{"formula": "gaseous TaCl4(OSiH3)", "case": "name: tetrachloro(siloxo)tantalum", "xc": "G0W0@ωB97X-D3(BJ)//ωB97X-D3(BJ)", "remark": "not checked against measurements", "IE of occupied level 13, numbered from the top with degenerate levels merged [eV]": 16.1, "IE of occupied level 14, numbered from the top with degenerate levels merged [eV]": 19.4, "IE of occupied level 15, numbered from the top with degenerate levels merged [eV]": 24.5, "IE of occupied level 16, numbered from the top with degenerate levels merged [eV]": 25.2, "IE of occupied level 17, numbered from the top with degenerate levels merged [eV]": 31.0}
{"formula": "hydroxylated α-Al2O3(0001), with 15.3 bridging OH per nm²", "case": "one impact of a neutral 25 eV Ar atom, incident along the normal, aimed at a point 0.1 Å from the highest Al atom, on a line that passes 1.63 Å from H 0.8 Å above the top and 1.67 Å from H 0.8 Å above the top, slab at 0 K, depths below the host's highest atom, negative above it", "xc": "r2SCAN molecular dynamics", "remark": "one trajectory, not a mean", "distance from the projectile to the nearest atom at 67.5 fs [angstrom]": 2.27, "distance from the projectile to the nearest atom at 88.5 fs [angstrom]": 2.22, "distance from the projectile to the nearest atom at 103.5 fs [angstrom]": 2.25, "distance from the projectile to the nearest atom at 117 fs [angstrom]": 2.34, "distance from the projectile to the nearest atom at 129 fs [angstrom]": 2.95, "distance from the projectile to the nearest atom at 141 fs [angstrom]": 3.26}
{"formula": "zinc-blende GaAs", "case": "V_As-Zn_Ga complex, charge +1, spin 1/2, about Cs symmetry, nucleus: Ga with 3 As at 2.45 to 2.46 Å, with the most spin", "xc": "PBEsol on HSE06 geometries", "remark": "this charge is never the stable one; the isotropic part lacks core polarization", "Fermi contact term for ⁶⁹Ga [MHz]": 593, "dipolar hyperfine coupling T(⁶⁹Ga) (A∥ = A_iso + 2T) [MHz]": 57.6}
{"formula": "amorphous In-Ga-Zn oxide (In:Ga:Zn = 10:1:1)", "case": "O atom (bonded to 2 In and 1 Zn at 1.91 to 2.11 Å), defect-free, quenched sample 5", "xc": "r2SCAN with semicore states", "remark": "such values missed their lab check; a learned potential made the glass", "oxygen-17 quadrupolar coupling C_Q [MHz]": 4.22}